Computed values

Ni grown on Ni(111) by thermal ALD with NiCp(NO) as the precursor and O3 then H2 as sequential co-reactants, doses: 10 Pa for 2 s then 100 Pa for 10 s then 100 Pa for 10 s, with 5 s purges by a mean-field microkinetic model on rev-vdW-DF2 (worse than guessing on published processes) (remark: this model missed its lab check; may miss an oxide, with no Hubbard U; the model has no sink for the precursor's carbon, so any that stays limits growth; no growth of Ni, with solid C favoured; that may be false, as this functional puts deposition too far uphill) => net Ni growth per cycle at 100 °C 0.00 atoms/nm²
thermal ALD of NiSi on Ni/Si-terminated NiSi(111) using the pulse sequence Ni(acac)2/SiCl4/H2, doses: 10 Pa for 2 s then 100 Pa for 10 s then 100 Pa for 10 s, with 5 s purges, acac: acetylacetonate by a mean-field microkinetic model on r2SCAN+rVV10//rev-vdW-DF2 (worse than guessing on published processes) (remark: this model missed its lab check; growth from the precursor alone may be false; the model has no sink for the precursor's carbon, so any that stays limits growth; saturation is unsure, as dense layers rebuild the surface; no growth of NiSi, with solid C favoured; that may be false, as this functional puts deposition too far uphill) => net Ni growth per cycle at 200 °C 0.00 atoms/nm², net Si growth per cycle at 200 °C 0.00 atoms/nm²